α-cristobalite SiO2(101) with 4.9 single silanols per nm², reaction O-InEt2* + H2O → O-InEt(OH)* + C2H6 (co-reactant's ligand exchange; following O-H* + InEt3 → O-InEt2* + C2H6; the grafted In is bonded to one O and one OH of the surface), 1.63 nm² cell
functional: HSE06-D3(BJ)//r2SCAN+rVV10
lowest unoccupied level of the slab (after the step, with any gaseous product gone, relative to vacuum): -1.86 eV